Simulation summary

According to r2SCAN+D3(BJ), Ta2NbPtS8 (space group Pmm2) has an enthalpy of formation of -0.99 eV/atom. At the AM05 level, MgZn2Hg3Se4Te2 (space group Cm) shows an enthalpy of formation of -0.48 eV/atom. At the r2SCAN+D3(BJ)-ATM level, Na4Be4AsP3 (space group I4mm) shows an enthalpy of formation of -0.56 eV/atom. According to GGA-PBEsol, Cu2HgTiSSe3 (space group Cm) has an enthalpy of formation of -0.49 eV/atom. According to r2SCAN+rVV10, Ag2CaPbCl6 (space group R3) has an enthalpy of formation of -1.51 eV/atom. According to GGA-PBEsol, tetragonal ordered In0.5Ga0.5S (space group I4/mcm) has an enthalpy of formation of -0.55 eV/atom. According to GGA-PBEsol, Y2TeSeF2 (space group C2/m) has an enthalpy of formation of -2.70 eV/atom. According to GGA-PBEsol, BaSrAu4Ag2Zn4 (space group C2/m) has an enthalpy of formation of -0.39 eV/atom. According to r²SCAN, monoclinic O8SnSr2Ti2 (space group C2/m) has an enthalpy of formation of -3.02 eV/atom. At the r2SCAN-L level, Pt2Mo-type MoNi2 (space group Immm) shows an enthalpy of formation of -0.07 eV/atom. According to GGA-PBEsol, hexagonal PRb3 (space group P6/mmm) has an enthalpy of formation of -0.11 eV/atom. At the AM05 level, SrPd2Al3 (space group P6/mmm) shows an enthalpy of formation of -0.65 eV/atom. At the SevenNet-l3i5 (machine-learned potential) level, hexagonal GaInSb (space group P63/mmc) shows an enthalpy of formation of 0.04 eV/atom. According to HSE, monoclinic Hg2SSe4TeZn4 (space group C2) has an enthalpy of formation of -0.64 eV/atom. According to optB88-vdW, tetragonal Au2Ge2Y (space group I4/mmm) has an enthalpy of formation of -0.41 eV/atom. According to HSE, tetragonal CuOTi2Zr (space group I4/mcm) (remark: doubtful: it includes the strain energy of another functional's geometry) has an enthalpy of formation of -1.15 eV/atom.